Computed values

dried amorphous SiO2 substrate with exposed, strained silicon sites and 1.4 × 10¹⁴ free OH groups per cm², C atom (in CHO2; bonded to H and 2 O) of reacted HCOOH (split into CHO2 (on Si) and H (on O)), at a coverage of 0.69/nm² by PBEsol ΔSCF on r²SCAN+rVV10 geometries (remark: not checked against measurements; one small patch, and a learned potential made the glass; the surface is metastable, as it has a lower form; other products may be lower; less sure, as electrons probably drifted into a level that the hole pulls down) → shift in carbon 1s binding energy from that of carbon bonded to H and 2 O in HCOOH vapour -0.26 eV